With HSE06, we obtain for Ba₂PbSrO₄ (#65) (remark: doubtful: the cell and its end members may not have kept one structure) an E_mix (ref. Ba₃SrO₄ and Pb₃SrO₄, both Cmmm) of -1.355 meV per atom.